Q: What does PBEsol on HSE06 geometries give for Si on C's site next to Ti on Si's site in 4H-SiC [P63mc] (4H polytype, charge +1, spin 1/2, on the quasi-cubic site of C and the quasi-cubic site of Si, about C3v symmetry, nucleus: Si with 4 C at 1.89 to 1.90 Å, 3.36 Å from the atom with the most spin) (remark: the isotropic part lacks core polarization)?
A: The isotropic ²⁹Si hyperfine coupling a is -15.0 MHz and the axial ²⁹Si hyperfine coupling b (A∥ = a + 2b) is -0.28 MHz.

Q: What does HSE06 give for a defect pair of an oxygen interstitial defect and hafnium replacing silicon in beta-Si3N4 [P6_3/m, No. 176] (charge -1, spin 1/2, about C1 symmetry, nucleus: Si with 4 N at 1.76 to 1.85 Å and 1 O at 1.79 Å, 1.79 Å from the atom with the most spin) (remark: this charge is never the stable one; the isotropic part lacks core polarization)?
A: The isotropic ²⁹Si hyperfine coupling a is 28.0 MHz and the axial ²⁹Si hyperfine coupling b (A∥ = a + 2b) is -1.19 MHz.

Task: estimate the PBEsol on HSE06 geometries result for tellurium replacing oxygen in α-quartz SiO2 (charge +1, spin 1/2, about C1 symmetry, nucleus: Si with 3 O at 1.59 to 1.60 Å and 1 Te at 2.47 Å, 2.47 Å from the atom with the most spin, mean of 2 alike) (remark: the isotropic part lacks core polarization).
Answer: isotropic ²⁹Si hyperfine coupling a 22.2 MHz and axial ²⁹Si hyperfine coupling b (A∥ = a + 2b) 0.85 MHz

Q: What does PBEsol on HSE06 geometries give for manganese replacing silicon in zinc-blende Si0.5Ge0.5 [F-43m, No. 216] (an ordered alloy, charge 0, spin 3/2, about C3v symmetry, nucleus: Si with 4 Ge at 2.40 to 2.41 Å, 3.92 Å from the atom with the most spin, mean of 6 alike) (remark: may be spin-contaminated; sensitive to the k-mesh; the isotropic part lacks core polarization)?
A: The isotropic ²⁹Si hyperfine coupling a is -4.60 MHz and the axial ²⁹Si hyperfine coupling b (A∥ = a + 2b) is 0.28 MHz.

Task: estimate the r²SCAN on HSE06 geometries result for a defect pair of a lithium interstitial defect and substitutional gold in diamond cubic Si [Fd-3m, No. 227] (charge +1, spin 3/2, about C3v symmetry, nucleus: Si with 3 Si at 2.35 to 2.38 Å, 1 Au at 2.47 Å and 1 Li at 2.77 Å, 2.47 Å from the atom with the most spin, mean of 3 alike) (remark: the ground state is unsure; the isotropic part lacks core polarization).
Answer: isotropic ²⁹Si hyperfine coupling a -31.4 MHz and axial ²⁹Si hyperfine coupling b (A∥ = a + 2b) -9.58 MHz

Q: What does HSE06 give for a defect pair of silicon replacing hafnium and carbon replacing oxygen in ordered Hf0.5Zr0.5O2 [Pc, No. 7] (polar orthorhombic phase, Hf and Zr in alternate (001) planes, charge +1, spin 1/2, on the O site with 2 Hf and 1 Zr at a mean 2.11 Å, about C1 symmetry, nucleus: Si with 3 O at 1.65 to 1.70 Å and 1 C at 1.85 Å, part of the defect, 1.85 Å from the atom with the most spin) (remark: the isotropic part lacks core polarization)?
A: The isotropic ²⁹Si hyperfine coupling a is 45.3 MHz and the axial ²⁹Si hyperfine coupling b (A∥ = a + 2b) is -2.98 MHz.

Q: What does DD-PBE0 on HSE06 geometries give for a defect pair of a hydrogen interstitial defect and phosphorus replacing silicon in hafnon (HfSiO4) (charge -1, spin 1/2, about C1 symmetry, nucleus: Si with 4 O at 1.63 to 1.64 Å, 3.32 Å from the atom with the most spin) (remark: this charge is never the stable one; the isotropic part lacks core polarization)?
A: The isotropic ²⁹Si hyperfine coupling a is 2.63 MHz and the axial ²⁹Si hyperfine coupling b (A∥ = a + 2b) is -1.12 MHz.

Task: estimate the r²SCAN on HSE06 geometries result for a defect pair of a nitrogen-site vacancy and silicon replacing boron in cubic B1 N1 [F-43m, No. 216] (charge 0, spin 1, about C3v symmetry, nucleus: Si with 3 N at 1.85 Å and 3 B at 2.18 Å, part of the defect and with the most spin) (remark: the isotropic part lacks core polarization).
Answer: isotropic ²⁹Si hyperfine coupling a 46.8 MHz and axial ²⁹Si hyperfine coupling b (A∥ = a + 2b) 13.4 MHz

Q: What does PBEsol on HSE06 geometries give for a defect pair of silicon replacing gallium and oxygen replacing phosphorus in cubic GaP (charge -1, spin 1/2, about C1 symmetry, nucleus: Si with 1 O at 1.60 Å and 3 P at 2.26 to 2.36 Å, part of the defect, 3.74 Å from the atom with the most spin) (remark: this charge is never the stable one; rough, as it's sensitive to the k-mesh; the isotropic part lacks core polarization)?
A: The isotropic ²⁹Si hyperfine coupling a is -17.3 MHz and the axial ²⁹Si hyperfine coupling b (A∥ = a + 2b) is -0.43 MHz.

Q: What does r²SCAN on HSE06 geometries give for a defect pair of a native nitrogen interstitial and silicon replacing gallium in α-GaN (charge +1, spin 1/2, about Cs symmetry, nucleus: Si with 4 N at 1.69 to 1.78 Å, part of the defect, 2.61 Å from the atom with the most spin) (remark: the isotropic part lacks core polarization)?
A: The isotropic ²⁹Si hyperfine coupling a is -106 MHz and the axial ²⁹Si hyperfine coupling b (A∥ = a + 2b) is -8.41 MHz.

Task: estimate the DD-PBE0 on HSE06 geometries result for manganese replacing silicon in sinoite (Si2N2O) (charge 0, spin 3/2, about C1 symmetry, nucleus: Si with 1 O at 1.62 Å and 3 N at 1.72 to 1.73 Å, 3.13 Å from the atom with the most spin) (remark: the isotropic part lacks core polarization).
Answer: isotropic ²⁹Si hyperfine coupling a -7.82 MHz and axial ²⁹Si hyperfine coupling b (A∥ = a + 2b) -0.82 MHz

Q: What does PBEsol on HSE06 geometries give for a defect pair of zinc replacing gallium and silicon replacing gallium in β-Ga2O3 (charge +1, spin 1/2, on the Ga site with 4 O at a mean 1.84 Å and the Ga site with 4 O at a mean 1.84 Å, about C1 symmetry, nucleus: Si with 4 O at 1.63 to 1.66 Å, part of the defect, 4.72 Å from the atom with the most spin) (remark: the isotropic part lacks core polarization)?
A: The isotropic ²⁹Si hyperfine coupling a is 0.30 MHz and the axial ²⁹Si hyperfine coupling b (A∥ = a + 2b) is -0.12 MHz.